Compound & Symmetry & Functional & Remark & Mixing energy relative to PbS and MgS in the Fm-3m structure [meV atom⁻¹] \\
\hline
MgPbS2 & P4/mmm & DFT-LDA & doubtful: it includes the strain energy of another functional's geometry & 167.5 \\